Calculated properties

With DFT-r2SCAN, we obtain for Ba$_{2}$AcSbO$_{6}$ [C2/m] an EFG tensor eigenvalue V$_{zz}$ for Sb of -0.43 ×10²¹ V/m², an EFG asymmetry parameter η at the Sb site of 0.47, a magnitude of C$_{Q}$(Sb) of 5.65 MHz and a highest ν$_{NQR}$(Sb) of 1.63 MHz.

Calculations on AgRhAsO$_{6}$ [P$\bar{3}$1c] with DFT-r2SCAN yield an EFG tensor eigenvalue V$_{zz}$ for Ag of 0.42 ×10²¹ V/m², an EFG asymmetry parameter η at the Ag site of 0.00, an EFG tensor eigenvalue V$_{zz}$ for Rh of -6.84 ×10²¹ V/m², an EFG asymmetry parameter η at the Rh site of 0.00, an EFG tensor eigenvalue V$_{zz}$ for As of 2.61 ×10²¹ V/m² and an EFG asymmetry parameter η at the As site of 0.00.